At the the study of a defect in DD-RSH-CAM (in r2SCAN+rVV10's lattice) level, interstitial H ($\mathrm{H_{i}}$) in monoclinic N$_2$S$_3$O$_5$ (space group P2$_1$/c) shows an E$_f$(H_i⁺) at the VBM (DD-RSH-CAM, relative to H$_2$ gas) of -3.31 eV.